DFT results

Within PET-OMat-S (machine-learned potential), TiNbMoC2 [R3m] is found to have a lowest zone-center optical phonon frequency (negative if imaginary) of 137.1 1/cm.